Calculated properties

Within PBEsol on HSE06 geometries, O-site Se (Se_O) in α-quartz silicon(IV) oxide [P3221] (q = +1, S = 1/2, approximately C1 symmetry) is found to have a net spin on all the O atoms of 0.26 electrons, a net spin on all the Se atoms of 0.73 electrons and a net spin on all the Si atoms of 0.01 electrons.